Simulation summary

compound	symmetry	method	ΔE$_{f}$ [eV/atom]
GdOSi	#12	r2SCAN	-2.3
S$_{4}$SnSr$_{2}$	#40	r2SCAN	-1.7